LAK ΔSCF on r2SCAN geometries run on orthorhombic Hf₀.₅Zr₀.₅O₂ sandwiched between W(001) electrodes with 6.0 additional O atoms/nm², W atom (bonded to 1 C at 1.92 Å, 2 O at 2.00 to 2.15 Å and 5 W at 2.71 to 3.40 Å; bonded to the added C; 0.3 Å outside the electrode's outer plane that the polarization points towards) at C on O's site (in the electrode's outer plane that the polarization points towards) in a stack (remark: atoms' shifts narrowly missed their lab check; one small model of the interface; the stack has a lower, rebuilt form; atoms move off their sites) finished: core-level W 4f7/2 binding energy (from the Fermi level, calibrated to one measured line) = 31.65 eV, core-level W 4f binding-energy shift (relative to the mean line inside the electrode without the defect) = 0.62 eV
optB88-vdW//rev-vdW-DF2 run on reaction Hf(CH3)2Cp2* → Hf(CH3)2(Cp)* + (Cp)* on Hf/N-terminated HfN(100) (remark: the same calculation in rev-vdW-DF2 missed its lab check; the saddle is mainly another motion than the bond's breaking) finished: energy of the transition state relative to the gas-phase reactant = -0.33 eV
PBEsol on rescaled r2SCAN geometries run on N₅Ta₄ (I4/m), V_Ta–B complex, B coordinated by 3 N, vacancy formation energy included, referenced to α-rhombohedral B and elemental Ta (remark: not checked against measurements) finished: solution energy (without zero-point energy) = 3.32 eV
harmonic transition-state theory on r2SCAN+rVV10//rev-vdW-DF2 run on reaction AlI₂* + CuI* → AlI₃* + Cu* on Al/Cu-terminated θ-CuAl₂(101) (remark: the same calculation in rev-vdW-DF2 missed its lab check on barriers; a lower path, on which other bonds change too, may exist; only an estimate, as no saddle converged) finished: log10 of the forward rate constant in s⁻¹ (200 °C, per site at unit coverages) = 9.0, log10 of the forward rate constant in s⁻¹ (300 °C, per site at unit coverages) = 9.6, log10 of the forward rate constant in s⁻¹ (400 °C, per site at unit coverages) = 10.0, log10 of the backward rate constant in s⁻¹ (300 °C, per site at unit coverages) = 10.1
DFT-HSE06 run on an As dangling bond (backed by one Al, one Ga and one In) near the interface of Al2O3 on As-terminated In0.5Ga0.5As(001), 1.0 Å into the In0.5Ga0.5As from interface 2, the lower As-terminated (001) face of In0.5Ga0.5As against Al2O3, total charge 0, reaction: As-H + HCl → As-Cl + H2 (remark: one path at one site in one model; an end point may not be fully relaxed; the path dips below its end; not checked against measurements) finished: reaction energy (final less initial state) = -0.61 eV
HSE06-D3(BJ) on r2SCAN+rVV10 geometries run on parallel bilayer of GaSe-type AlS on PtS2 midway between AbC AbbA and AbC BccB stacking, site order bottom to top, uppercase = anion, coherently strained layers (remark: not checked against measurements) finished: electrostatic potential step (vacuum above minus below) = 99.2 mV
transition-state theory on HSE06-D3(BJ)//r2SCAN+rVV10 run on bare GaSb(110), etch step CH3Cl(g) → CH3 (on 1 Sb) + Cl (on 1 Ga) (CH3Cl breaking its C-Cl bond), 1.58 nm² cell (remark: not checked against measurements) finished: log10 of the rate of crossing the barrier in s⁻¹ (from the gas at 1 Torr, per free site, 25 °C) = 0.3, log10 of the rate of crossing the barrier in s⁻¹ (from the gas at 1 Torr, per free site, 250 °C) = 1.1, log10 of the rate of crossing the barrier in s⁻¹ (from the gas at 1 Torr, per free site, 600 °C) = 1.7, log10 of the rate constant of crossing the barrier in s⁻¹ (from the adsorbed state, 25 °C) = 1.6, log10 of the rate constant of crossing the barrier in s⁻¹ (from the adsorbed state, 250 °C) = 5.9, log10 of the rate constant of crossing the barrier in s⁻¹ (from the adsorbed state, 600 °C) = 8.2
r2SCAN+rVV10 run on Si(110), with one H on each top Si atom, etch step F2(g) → F (on a further H) + F (on the site's own Si), with the surface's Si-Si (the named bond) and Si-H parted, which frees HF, with the surface's Si-Si formed (the first reaction of F2 near the Si-Si back bond of (*Si)(*SiH)2SiF), 1.25 nm² cell (remark: its k-points omit Γ, so the gap may be too wide) finished: highest occupied level of the slab (before the step, relative to vacuum) = -5.45 eV, lowest unoccupied level of the slab (before the step, relative to vacuum) = -3.37 eV